First-principles data

compound & system & functional & remark & result \\
\hline
amorphous SiO$_2$ surface bearing 4.1 Si-CH$_3$ groups per square nanometer & etch step (*O)3Si(CH3) + HF(g) → (*O)2SiF(CH3) + *OH (HF breaking the Si-O back bond), reaction site: Si, initial bonds to O: 1.62, 1.64 and 1.67 Å, to C: 1.85 Å, bond broken: 1.62 Å, cell area: 1.45 nm² & HSE06-D3(BJ)//r2SCAN+rVV10 with a CCSD(T) cluster correction & not checked against measurements; one patch of a glass that a learned potential made; one site of one small amorphous model & pre-reaction adsorption energy (negative = favorable) -0.35 eV \\
otherwise H-covered Si(110) & reaction AsH3(g) → AsH2* + H* (dissociative adsorption) at two bonded surface atoms (bare Si and bare Si), 1.25 nm² cell & HSE06-D3(BJ)//r2SCAN+rVV10 & not checked against measurements & adsorption energy prior to reaction, negative for binding -1.01 eV; reaction energy relative to the separated reactants -2.66 eV \\
Si$_{0.5}$Ge$_{0.5}$(100)-(2×1) with one H per dimer atom & etch step (*Si)2(*SiH)GeH + Cl2(g) → (*Si)2GeHCl + *SiHCl (Cl2 breaking the Ge-Si dimer bond), reactant-state bonds at one Ge centre: r(Ge–H) = 1.54 Å, r(Ge–Si) = 2.40/2.41/2.44 Å, cell area = 1.22 nm² & r2SCAN+rVV10 & not checked against measurements; one random arrangement of the alloy & pre-reaction adsorption energy, negative for a bound state -0.26 eV; reaction energy from the separated reactants to the product -3.21 eV; reaction energy from the separated reactants to the product, at the best site found -3.36 eV \\
Ge(001)-(2×1) with all other surface sites capped by H & reaction Ga(CH3)3(g) → Ga(CH3)2* + CH3* (dissociative adsorption) at the two atoms of one dimer (bare Ge and bare Ge), lateral cell area of 2.56 nm² & rev-vdW-DF2//r2SCAN+rVV10 & not checked against measurements & adsorption energy prior to reaction, negative for binding -0.59 eV; reaction energy relative to the separated reactants -1.83 eV \\